Computed values

When Cd<sub>2</sub>TeO<sub>5</sub> (C2/c, monoclinic) is calculated with DFT (r2SCAN), the compression modulus is 126 GPa.
We ran DFT (r2SCAN) on ordered Ta<sub>0.25</sub>Nb<sub>0.75</sub> (Fm-3m, cubic) and found that its compression modulus is 182 GPa.
When SrAc2Bi9 (P4/mmm) is calculated with r2SCAN+rVV10, the compression modulus is 53 GPa.
We ran DFT (r2SCAN) on Sr<sub>3</sub>Ag<sub>2</sub> (R-3, rhombohedral) and found that its compression modulus is 22 GPa.
We ran r2SCAN+rVV10 on Sr<sub>2</sub>SiS<sub>4</sub> (P2<sub>1</sub>/m, monoclinic) and found that its compression modulus is 42 GPa.
When MgPt2Ga2 (Pmmn) is calculated with DFT (r2SCAN), the compression modulus is 134 GPa.
We ran r2SCAN+rVV10 on CaTlBi<sub>2</sub> (P4/mmm, tetragonal) and found that its compression modulus is 44 GPa.
We ran DFT (r2SCAN) on PdPt<sub>31</sub>S<sub>32</sub> (Immm, orthorhombic) and found that its compression modulus is 143 GPa.
When MgCuZn (Imma, orthorhombic) is calculated with DFT (r2SCAN), the compression modulus is 92 GPa. In experiments on MgCuZn (phase not stated), the bulk modulus is 58 GPa.
When Ag<sub>4</sub>SiO<sub>4</sub> (P4<sub>2</sub>/n, tetragonal) is calculated with DFT (r2SCAN), the compression modulus is 72 GPa.
We ran DFT (r2SCAN) on ZrBeB (P63/mmc) and found that its compression modulus is 177 GPa.
We ran r2SCAN+rVV10 on ZnGa<sub>2</sub>SnAs<sub>4</sub> (I-42m, tetragonal) and found that its compression modulus is 70 GPa.
When Y<sub>8</sub>CN<sub>3</sub> (R-3m, rhombohedral) is calculated with DFT (r2SCAN), the compression modulus is 75 GPa.
When SbS (P-3m1) is calculated with r2SCAN+D4, the compression modulus is 31 GPa.
We ran r2SCAN+rVV10 on Eu<sub>3</sub>InO (Pm-3m, cubic) and found that its compression modulus is 53 GPa.
We ran DFT (r2SCAN) on Cu<sub>24</sub>CrSn<sub>3</sub>W<sub>4</sub>S<sub>32</sub> (I-42m, tetragonal) and found that its compression modulus is 83 GPa.
We ran r2SCAN+rVV10 on Na<sub>3</sub>LiGa<sub>4</sub>Se<sub>6</sub> (C2/m, monoclinic) and found that its compression modulus is 35 GPa.
When CaRhCu (Imma) is calculated with r2SCAN+rVV10, the compression modulus is 110 GPa.
When UIrGe<sub>2</sub> (Immm, orthorhombic) is calculated with DFT (r2SCAN), the compression modulus is 134 GPa.
We ran r2SCAN+rVV10 on Nd<sub>2</sub>Al<sub>3</sub>Ge (Pmm2, orthorhombic) and found that its compression modulus is 76 GPa.
When Ag2In2Te3S (C2) is calculated with r2SCAN+rVV10, the compression modulus is 45 GPa.
We ran DFT (r2SCAN) on Ti2Si2O7 (C2/m) and found that its compression modulus is 175 GPa.
We ran r2SCAN+rVV10 on Hg<sub>2</sub>BeTe<sub>3</sub> (Cc, monoclinic) and found that its compression modulus is 48 GPa.
We ran DFT (r2SCAN) on kappa-Hf<sub>9</sub>W<sub>4</sub>B and found that its compression modulus is 160 GPa.